DFT results

* wurtzite BeO (P63mc), B on Be's site, charge +1: r2SCAN (remark: such values missed their lab check, which had only other elements) initial-state Be 1s binding-energy shift from the perfect crystal (mean over 11 atoms 2.7 Å from the defect's centre) 0.80 eV